EtCOOH adsorbed on bare CoSi2(111), ending in a Si-Co-Si trilayer, molecular adsorption, coverage 0.91 nm⁻² by vdW-DF2 (remark: at best metastable, as a reacted form is lower in r2SCAN+rVV10) → shortest bond from adsorbate O to surface Si 1.94 Å
CH3O adsorbed on Si-terminated tetragonal MoSi2(112) by rev-vdW-DF2 → shortest bond from adsorbate O to surface Si 1.66 Å, C-H bond length within the adsorbate 1.10 Å, C-O bond length within the adsorbate 1.43 Å
dmap adsorbed on Ni/Si-terminated NiSi(010) (axes b < a < c), dmap: 1-dimethylamino-2-propoxide by rev-vdW-DF2 → shortest bond from adsorbate O to surface Si 1.69 Å, shortest bond from adsorbate N to surface Si 2.14 Å, C-C bond length within the adsorbate 1.53 Å, C-O bond length within the adsorbate 1.43 Å, longest C-N bond length within the adsorbate 1.50 Å